Simulation summary

crystal & case & theory & average distance from each atom to its closest neighbor [Å] & shortest Ti–neighbor distance in the first coordination shell [Å] & longest Ti bond length in the first coordination shell [Å] \\
\hline
CsCl-type RuTi & sheared by +6.75% between the [001] and [110] axes & r²SCAN & 2.571 & 2.571 & 2.740 \\